We ran r2SCAN+rVV10 on a shorted capacitor of polar (Pca21) Hf0.5Zr0.5O2 (111) between Ir(111) electrodes (6 cation planes thick, ordered alloy, fcc Ir strained to fit the film, abrupt single-domain model, polarization counted from cubic fluorite, with 1 O added for each outermost cation at its top interface, polarized toward the top interface, at the interface that the polarization points away from) (remark: not checked against measurements) and found that its number of contacts per unit area between film Zr and electrode Ir atoms is 13.3 per nm², its min. contact length (film Zr to electrode Ir) is 3.07 Å and its mean separation of film Zr and electrode Ir atoms in contact across the interface is 3.41 Å.